{"formula": "monoclinic As6La5Sr", "sg": "No. 12", "xc": "r2SCAN+rVV10", "electric field gradient (EFG) Vzz at strontium nuclei [×10²¹ V/m²]": 0.18, "EFG asymmetry (Sr)": 0.31, "Sr NQCC (absolute value) [MHz]": 1.35, "highest pure quadrupole resonance frequency of strontium [MHz]": 0.222}